| compound | symmetry | method | result |
|---|---|---|---|
| BaPb3S4 | No. 65 | r2SCAN shifted to the HSE06 gap with spin–orbit coupling | long-wavelength refractive index 3.40; optical dielectric constant 11.6; refractive index n (λ = 589 nm) 3.92; Δn (long-wavelength limit) 0.023; birefringence value (Δn) at λ = 589 nm 0.149; threshold energy for direct absorption of 1 per micrometer 0.88 eV |
| LiCoBO3 | No. 2 | r2SCAN+U shifted to the HSE06 gap | long-wavelength refractive index 1.72; optical dielectric constant 2.96; refractive index n (λ = 589 nm) 1.74; Δn (long-wavelength limit) 0.069; birefringence value (Δn) at λ = 589 nm 0.074; Abbe number Vd 48 |